Calculated properties

compound & symmetry & case & method & remark & defect formation energy [eV] \\
\hline
HfZrTi3N5 & I4mm & neutral Ti vacancy (site 1 of 3), 50-atom cell, from the pure elements & r²SCAN & - & 2.04 \\
Ti2Co3Al3 & P4mm & neutral Al vacancy (12-fold site), 32-atom cell, from the pure elements & LDA & doubtful: it includes the strain energy of another functional's geometry & 2.42 \\
Sn$_{3}$GeSi$_{2}$ & Cm, monoclinic & neutral Sn on the Ge site (SnGe) (next to 1 Si and 3 Sn), 36-atom supercell, referenced to the pure elements & PET-OMat-S (machine-learned potential) & - & 0.20 \\
Ga$_{2}$Al & P4/mmm, tetragonal & neutral native Al interstitial ($\mathrm{Al_{i}}$), Ga-rich limit, 54-atom supercell & PBEsol+D3(BJ) & - & 0.34 \\
ScAu$_{4}$Zn$_{3}$ & P4/mmm, tetragonal & neutral Sc on the Zn site (ScZn) (site 1 of 3), 32-atom supercell, referenced to the pure elements & r²SCAN & - & -0.36 \\
Na$_{5}$HCl$_{4}$ & I4/mmm, tetragonal & neutral interstitial F atom ($\mathrm{F_{i}}$), 30-atom supercell, referenced to the pure elements & PBEsol+D3(BJ) & doubtful: it includes the strain energy of another functional's geometry & -0.70 \\
HfCuGaAl & Pmmm, orthorhombic & neutral Cu on the Ga site (CuGa), 32-atom supercell, referenced to the pure elements & HSE06 & doubtful: it includes the strain energy of another functional's geometry & 1.00 \\
Nb$_{5}$Ru$_{3}$ & P4/mmm, tetragonal & neutral Ru vacancy (VRu) (site 2 of 2), Ru-rich limit, 32-atom supercell & mBEEF & doubtful: it includes the strain energy of another functional's geometry & 1.85 \\
BaCuAsS$_{4}$ & I$\bar{4}$, tetragonal & neutral As vacancy (VAs), 28-atom supercell, referenced to the pure elements & LDA & doubtful: it includes the strain energy of another functional's geometry & 2.91 \\
MgCd6HgTe8 & P1 & neutral Te vacancy (site 7 of 8), 32-atom cell, from the pure elements & HSE06 & doubtful: it includes the strain energy of another functional's geometry & 2.96 \\
HfTi$_{4}$C$_{2}$N$_{3}$ & C2/m, monoclinic & neutral N on the C site (NC), 30-atom supercell, referenced to the pure elements & r²SCAN & - & -1.58 \\
NbPt$_{5}$Pd$_{2}$ & I4/mmm, tetragonal & neutral Pt vacancy (VPt) (next to 4 Nb and 8 Pt), 32-atom supercell, referenced to the pure elements & HSE06 & doubtful: it includes the strain energy of another functional's geometry & 1.38 \\
HgZn$_{3}$Se$_{3}$Te & P3m1, trigonal & neutral interstitial O atom ($\mathrm{O_{i}}$), 32-atom supercell, referenced to the pure elements & LDA & doubtful: it includes the strain energy of another functional's geometry & -0.44 \\
Ti$_{8}$Sn & I4/mmm, tetragonal & neutral Sn on the Ti site (SnTi) (next to 1 Sn and 11 Ti), Ti-rich limit, 27-atom supercell & r2SCAN+SOC & doubtful: it includes the strain energy of another functional's geometry & 0.26 \\
La$_{2}$Ni$_{4}$AgP$_{3}$ & P$\bar{4}$m2, tetragonal & neutral Ag on the Ni site (AgNi) (site 3 of 3), 30-atom supercell, referenced to the pure elements & BEEF-vdW & doubtful: it includes the strain energy of another functional's geometry & 1.75 \\
CdZn$_{6}$Se$_{7}$ & R3m, rhombohedral & neutral Cd on the Zn site (CdZn) (site 3 of 6), 42-atom supercell, referenced to the pure elements & HSE06 & doubtful: it includes the strain energy of another functional's geometry & 0.35 \\
LiSbS2 & R-3 & neutral S vacancy (6-fold site), 48-atom cell, from the pure elements & PET-MAD-S 1.6 (machine-learned potential) & - & 1.76 \\
Ta$_{4}$VGe$_{3}$ & C2/c, monoclinic & neutral Ge vacancy ($\mathrm{Vac_{Ge}}$) (next to 2 Ge and 8 Ta), 32-atom supercell, referenced to the pure elements & r2SCAN+SOC & doubtful: it includes the strain energy of another functional's geometry & 1.51 \\
CsSiTe$_{3}$ & Cc, monoclinic & neutral Si vacancy (VSi) (site 1 of 2), 40-atom supercell, referenced to the pure elements & HSE06 & doubtful: it includes the strain energy of another functional's geometry & 1.27 \\
CdZn$_{2}$Se$_{2}$Te & P3m1, trigonal & neutral Cd vacancy (VCd), 24-atom supercell, referenced to the pure elements & LDA & doubtful: it includes the strain energy of another functional's geometry & 2.85 \\
SnZnSe$_{2}$ & P6$_{3}$mc, hexagonal & neutral Se vacancy (VSe) (next to 3 Sn), 32-atom supercell, referenced to the pure elements & rVV10 & - & 1.66 \\
SrSbAsO$_{6}$ & P312, trigonal & neutral O vacancy (VO), 27-atom supercell, referenced to the pure elements & SevenNet-0 (machine-learned potential) & - & 3.27 \\
ZnTa$_{2}$N$_{4}$ & Fd$\bar{3}$m, cubic & neutral Ta vacancy (VTa), 28-atom supercell, referenced to the pure elements & mBEEF & doubtful: it includes the strain energy of another functional's geometry & 10.83 \\
Ti$_{2}$NbSn & Ama2, orthorhombic & neutral Sn on the Ti site (SnTi) (site 2 of 2), 32-atom supercell, referenced to the pure elements & HSE06 & doubtful: it includes the strain energy of another functional's geometry & 0.29 \\